DFT results

1. MnBSn in P2₁/m: PET-OMat-S (machine-learned potential) volume per atom 13.6 A^3/atom